{"compound": "bixbyite diindium trioxide", "space_group": "Ia3̄", "system": "Cu_In, charge +1, spin 3/2, on the In site with 6 O at a mean 2.18 Å, about C1 symmetry, nucleus: In with 6 O at 2.11 to 2.26 Å, 3.97 Å from the atom with the most spin", "method": "PBEsol on HSE06 geometries", "remark": "the ground state is unsure; not a gapped ground state in this method; the isotropic part lacks core polarization", "Fermi contact hyperfine parameter a of ¹¹⁵In [MHz]": -34.8, "axial hyperfine parameter b for indium-115 (with A∥ = a + 2b) [MHz]": -0.62}
{"compound": "indium gallium zinc oxide (InGaZnO₄)", "space_group": "P2/m", "system": "(Al_Ga + v_Zn) complex, Ga and Zn ordered in rows, charge -1, spin 1/2, about C1 symmetry, nucleus: In with 6 O at 2.10 to 2.26 Å, 4.64 Å from the atom with the most spin", "method": "PBEsol on HSE06 geometries", "remark": "this charge is never the stable one; the isotropic part lacks core polarization", "Fermi contact hyperfine parameter a of ¹¹⁵In [MHz]": -47.9, "axial hyperfine parameter b for indium-115 (with A∥ = a + 2b) [MHz]": 1.55}